Calculated properties

We ran rev-vdW-DF2 on an ordered monolayer of the carboxylic acid C11H5F17O2 (R-COOH → RCOO* + ½ H2, R = 1H,1H,2H,2H-perfluorodecyl) on unfunctionalized ZrN(100) (surface density 3.82 molecules per nm², 2 in each cell) (remark: this kind of calculation missed its lab check; such changes were mostly too negative) and found that its change in work function on coating is 2.12 eV.
When Pd/InP(110) (single adatom, bare surface) is calculated with r²SCAN+rVV10, the distance to the nearest P atom (at the easiest hop's saddle) is 2.45 Å, the height above the clean surface's outermost atom (at the easiest hop's saddle) is -0.30 Å, the Bader charge (at the easiest hop's saddle) is -0.20 e and the magnitude of its Hirshfeld spin moment (at the easiest hop's saddle) is 0.00 μB.
We ran ωB97M-V//ωB97X-D3(BJ) on the gas-phase dissociation La(OH)(OEt)2 → La(OEt)2 + OH (remark: not checked against measurements) and found that its bond dissociation energy at 0 K is 5.22 eV.
When an ordered monolayer of the sulfonic acid C10H5F17O3S (R-SO3H → RSO3* + ½ H2, R = 1H,1H,2H,2H-perfluorodecyl) on bare Cu(100) (2.25 molecules per nm², 1 per cell) is calculated with optB88-vdW on rev-vdW-DF2 geometries (remark: not checked against measurements; noisy by about 0.05 eV), the work function of the uncoated surface is 4.85 eV.
When the band of the Mo-F stretch of F bonded to Mo and Ru (the higher in wavenumber of 2 such; one mode per cell) at the reacting site after the step MoF6 → MoF5* + F* on adsorbate-free Ru(0001) (A_cell = 1.0 nm²) is calculated with rev-vdW-DF2 (remark: not checked against measurements; the product may have lower forms), the infrared intensity (per cell, field normal to the surface) is 7.6 km/mol.
We ran HSE06 on an N atom (bonded to 4 Si at 1.75 to 1.99 Å; 2.8 Å from the defect's centre; 4.2 Å into the amorphous Si3N4 from the interface at the N face (000-1) of Al0.25Ga0.75N) at interstitial H (charge +1; 4.7 Å into the amorphous Si3N4 from the interface at the N face (000-1) of Al0.25Ga0.75N) in a stack of Si3N4/Al0.25Ga0.75N structure with polar interfaces (remark: one small model of the interface) and found that its intrinsic-atomic-orbital (IAO) charge of N (ground state) is -1.03 e.
We ran rev-vdW-DF2 on r²SCAN+rVV10 geometries on the reaction Si-O + HCl → Si-Cl + H-O of one molecule with one Si-O bond in standard-density a-SiO2 network prepared by the bond-switch technique (single typical site: bond length 1.61 Å, Si under attack with 4 O neighbors, departing O with 2 Si neighbors and a bond angle of 146°) (remark: barely checked against measurements; the glass is a bond-switching model; probably about 0.2 eV too low, to judge by coupled cluster on molecules; the attacked bond doesn't fully break) and found that its transition-state energy (relative to the free gas and the empty glass) is 1.81 eV and its activation barrier (from the molecule's lowest state beside the bond) is 1.00 eV.
When selenium on the arsenic sublattice at the Ga-core 90° Shockley partial dislocation in cubic GaAs (gallium monoarsenide) [#216] (Burgers vector 1/6⟨112⟩, line along ⟨110⟩, glide plane (111), core structure: glide set, with the double-period reconstruction, one defect per 16.0 Å of line) is calculated with r2SCAN, the distance from Se to its nearest atom (in the bulk, charge +1) is 2.56 Å and the Löwdin charge of Se (in the bulk, charge +1) is 0.00 e.
When W substituting for Zr in monoclinic zirconium(IV) oxide (charge 0, spin 1, about C1 symmetry, nucleus: O with 2 Zr at 2.05 to 2.13 Å and 1 W at 2.06 Å, 2.06 Å from the atom with the most spin) is calculated with HSE06, the net p spin on the atom (in its PAW sphere) is 0.022 electrons.
We ran G0W0@ωB97X-D3(BJ)//ωB97X-D3(BJ) on gaseous Si(iPr)Cl2 (name: dichloro(isopropyl)silicon) (remark: not checked against measurements) and found that its binding energy of occupied level 13 (counted from the highest, with levels of like energy grouped) is 14.7 eV, its binding energy of occupied level 14 (counted from the highest, with levels of like energy grouped) is 15.3 eV, its binding energy of occupied level 15 (counted from the highest, with levels of like energy grouped) is 15.9 eV, its binding energy of occupied level 16 (counted from the highest, with levels of like energy grouped) is 16.9 eV, its binding energy of occupied level 17 (counted from the highest, with levels of like energy grouped) is 17.2 eV and its binding energy of occupied level 18 (counted from the highest, with levels of like energy grouped) is 19.9 eV.
When an O atom (bonded to 2 In, 1 Ga and 1 Zn at 1.94 to 2.20 Å) in amorphous In-Ga-Zn oxide (In:Ga:Zn = 3:2:1) (defect-free, quenched sample 3) is calculated with r²SCAN with semicore states (remark: such values missed their lab check; a learned potential made the glass), the quadrupole coupling C_Q of ¹⁷O is -2.71 MHz.
When the elementary step Si2H6_ad → 2 SiH3_ad on Mo(321) with a F precoverage of 10.8 × 10¹⁴ atoms/cm² (lateral cell area: 1.11 nm²) is calculated with optB88-vdW//rev-vdW-DF2 (remark: the same calculation in rev-vdW-DF2 missed its lab check on clean surfaces' barriers; the layer rearranges into a higher form than its reference, and a lower one may exist; the barrier may be too low, as DFT didn't follow the whole path), the reverse activation barrier from the separately adsorbed products is 1.12 eV and the energy of the transition state relative to the gas-phase reactant is -0.29 eV.
When cyclo[C(CH2)CHCCHCH] adsorbed on Al-terminated D023-ZrAl3(110) is calculated with RPBE//rev-vdW-DF2 (remark: the same calculation in rev-vdW-DF2 missed its lab check), the formation energy (against CH4(g) and H2(g)) is 8.16 eV.
We ran HSE06 on the P-Hf pair (P_Si–Hf_Si) in beta-trisilicon tetranitride [#176] (charge 0, spin 1/2, about C1 symmetry, nucleus: Si with 4 N at 1.66 to 1.74 Å, 3.05 Å from the atom with the most spin) (remark: this charge is never the stable one) and found that its net spin on the atom (in its Voronoi cell) is 0.010 electrons, its net s spin on the atom (in its PAW sphere) is 0.004 electrons and its net p spin on the atom (in its PAW sphere) is 0.006 electrons.
When the N-B pair (N_O–B_Si) in sinoite (disilicon dinitride oxide) (charge -1, spin 1/2, about C1 symmetry, nucleus: O with 2 Si at 1.61 to 1.63 Å, 5.01 Å from the atom with the most spin) is calculated with r²SCAN on HSE06 geometries (remark: in a test radical the isotropic part was over 25% off the all-electron value), the isotropic ¹⁷O hyperfine coupling a is -3.77 MHz and the axial ¹⁷O hyperfine coupling b (A∥ = a + 2b) is -0.50 MHz.
When a short-circuited W(110)/HfO2(001)/W(110) capacitor with a polar Pca2_1 film (8 cation planes thick, bcc W strained to fit the film, abrupt single-domain model, polarization counted from cubic fluorite, with 1 O removed for each outermost cation at its top interface, at the bottom electrode) is calculated with r²SCAN+rVV10 (remark: this method missed its lab check; includes any change in the interface's bonding), the change in the electron barrier on polarization switching (pointing away from the electrode minus toward it) is -0.74 eV and the effective screening length is -0.062 Å.